Computed values

| formula | symmetry | case | theory | E<sub>vac</sub> − E<sub>F</sub> [eV] |
|---|---|---|---|---|
| AuBaSi | P2<sub>1</sub>3, cubic | (110) slab | r2SCAN meta-GGA | 2.1 |
| NiMg<sub>6</sub>Li | I4/mmm, tetragonal | (114) slab, no spin | r2SCAN meta-GGA | 3.9 |
| RhSrGe<sub>3</sub> | Cmmm, orthorhombic | (101) slab | r2SCAN meta-GGA | 3.6 |
| Al<sub>2</sub>InTa | I4/mmm, tetragonal | (110) slab | r2SCAN meta-GGA | 4.0 |